DFT results

crystal & symmetry & method & remark & magnetic moment [Bohr magnetons per atom] \\
\hline
praseodymium neodymium fluoride (PrNdF₆) & #150 & r²SCAN & 4f moments left out & 0.00 \\
Ge₂Ir₄O₃ & #166 & r²SCAN & - & 0.00 \\